DFT results

Calculations on the C_{O}–La_{Hf} pair in monoclinic HfO₂ (charge 0, spin 1/2, on the O site with 4 Hf at a mean 2.20 Å, about C1 symmetry, nucleus: La with 6 O at 2.24 to 2.45 Å and 1 C at 2.56 Å, part of the defect, 2.56 Å from the atom with the most spin) with DD-PBE0 on HSE06 geometries yield a net spin within the atom's Voronoi cell of 0.028 electrons.
Calculations on the Si_{Hf}–W_{Hf} pair in ordered Hf₀.₅Zr₀.₅O₂ [Pc] (polar orthorhombic phase, Hf and Zr in alternate (001) planes, charge 0, spin 1, about C1 symmetry, nucleus: Hf with 7 O at 2.03 to 2.30 Å, 3.74 Å from the atom with the most spin) with DFT-HSE06 yield a net spin within the atom's Voronoi cell of 0.011 electrons and a d-orbital spin population in the atom's PAW sphere of 0.011 electrons.
With r2SCAN on HSE06 geometries, we obtain for Agᵢ in 4H-SiC (4H polytype, charge 0, spin 1/2, about Cs symmetry, nucleus: C with 4 Si at 1.87 to 1.96 Å and 1 Ag at 2.30 Å, 1.96 Å from the atom with the most spin, mean of 2 alike) (remark: this charge is never the stable one) a net spin within the atom's Voronoi cell of 0.039 electrons.
Calculations on the C_{Si}–In_{Si} pair in diamond cubic Si [Fd3̄m] (charge 0, spin 1/2, about Cs symmetry, nucleus: Si with 3 Si at 2.33 to 2.35 Å and 1 In at 2.56 Å, 4.05 Å from the atom with the most spin) with PBEsol on HSE06 geometries (remark: the cell is far too small for this state) yield a net spin within the atom's Voronoi cell of 0.009 electrons.
Calculations on Y on C's site in C [Fd-3m] (charge +2, spin 3/2, about C3v symmetry, nucleus: Y with 12 C at 2.00 to 2.61 Å, part of the defect, 2.0 Å from the atom with the most spin) with PBEsol on HSE06 geometries (remark: the ground state is unsure) yield a net spin within the atom's Voronoi cell of 0.284 electrons.
With DD-PBE0 on HSE06 geometries, we obtain for Sc_{Al} in α-Al₂O₃ (charge +1, spin 1/2, about C1 symmetry, nucleus: Al with 6 O at 1.84 to 1.97 Å, 1.92 Å from the atom with the most spin) a net spin within the atom's Voronoi cell of -0.005 electrons.
Calculations on Te on As's site next to a vacancy of Ga in zinc-blende GaAs [F-43m] (charge 0, spin 1, about C3v symmetry, nucleus: As with 3 Ga at 2.44 to 2.46 Å, with the most spin, mean of 3 alike) with DFT-HSE06 (remark: the ground state is unsure; probably depends on the cell's size) yield a net spin within the atom's Voronoi cell of 0.366 electrons, an integrated s spin density inside the atomic PAW sphere of 0.019 electrons and a local p-channel spin population (PAW-sphere projection) of 0.185 electrons.